Calculated properties

low-density amorphous InGaZnO$_{4}$ (5.53 g/cm³), O atom (bonded to 1 In, 1 Ga and 1 Zn; 3.29 Å from the defect) at an O vacancy holding two H (charge 0; as two H on metals; the missing O was bonded to 2 In and 1 Zn; nearest metals In at 2.0 Å, Zn at 2.1 Å, In at 2.1 Å, Zn at 3.6 Å and Zn at 3.6 Å); r²SCAN (remark: such values missed their lab check; a learned potential made the glass); ¹⁷O C_Q 5.32 MHz; electric field gradient asymmetry parameter 0.34